{"formula": "VSiF6", "sg": "R-3", "case": "(10-14) surface, ending in F over F and VSiF2", "xc": "r2SCAN+U", "site-projected magnetic moment of the outermost V atoms [μ_B]": 2.25}
{"formula": "rhombohedral Sr2Rh3Ir", "sg": "R-3m, rhombohedral", "case": "(0001)-oriented surface, outermost layer a half-occupied layer of Ir, subsurface Sr", "xc": "r²SCAN", "site-projected magnetic moment of the outermost Ir atoms [μ_B]": 0.88}
{"formula": "monoclinic copper germanate", "sg": "P21/c, monoclinic", "case": "(100)-oriented surface, outermost layer a half-occupied layer of O, subsurface a half-occupied layer of Ge, a half-occupied layer of O and O", "xc": "r²SCAN", "site-projected magnetic moment of the outermost Cu atoms [μ_B]": 0.65}
{"formula": "tetragonal EuPd2Si2", "sg": "I4/mmm, tetragonal", "case": "(001)-oriented surface, outermost layer a half-occupied layer of Eu, subsurface Si", "xc": "r²SCAN", "site-projected magnetic moment of the outermost Eu atoms [μ_B]": 6.89}
{"formula": "cementite-type tricobalt carbide", "case": "(031)-oriented surface, outermost layer C, subsurface 2 Co", "xc": "r²SCAN", "site-projected magnetic moment of the outermost Co atoms [μ_B]": 1.48}
{"formula": "CrBO3", "sg": "R-3c", "case": "(10-14) surface, ending in O over CrBO", "xc": "r2SCAN+U", "site-projected magnetic moment of the outermost Cr atoms [μ_B]": 2.40}
{"formula": "rhombohedral Mn2InCr3Se8", "sg": "R-3m, rhombohedral", "case": "(10-10)-oriented surface, outermost layer a half-occupied layer of Cr2Se4, subsurface Se", "xc": "r²SCAN", "site-projected magnetic moment of the outermost Cr atoms [μ_B]": 2.78, "site-projected magnetic moment of the outermost Mn atoms [μ_B]": 4.13}
{"formula": "monoclinic Rb2WCl6", "sg": "C2/m, monoclinic", "case": "(20-1)-oriented surface, outermost layer RbCl3, subsurface W", "xc": "r2SCAN+U+rVV10", "site-projected magnetic moment of the outermost W atoms [μ_B]": 1.26}
{"formula": "tetragonal ScZrMoO6", "sg": "P42nm, tetragonal", "case": "(100)-oriented surface, outermost layer O, subsurface 2 O", "xc": "r2SCAN+U", "site-projected magnetic moment of the outermost Mo atoms [μ_B]": 0.44}
{"formula": "Na3CoO3", "sg": "P-1", "case": "(001) surface, ending in Na over O", "xc": "r2SCAN+U", "site-projected magnetic moment of the outermost Co atoms [μ_B]": 2.71}
{"formula": "hexagonal PuH3", "sg": "P63/mmc", "case": "(10-10) surface, ending in half a plane of H over PuH2", "xc": "r²SCAN", "site-projected magnetic moment of the outermost Pu atoms [μ_B]": 4.12}
{"formula": "Fe3Pd4", "sg": "C2/m", "case": "(001) surface, ending in Pd over Pd and Fe", "xc": "r²SCAN", "site-projected magnetic moment of the outermost Pd atoms [μ_B]": 0.32, "site-projected magnetic moment of the outermost Fe atoms [μ_B]": 3.28}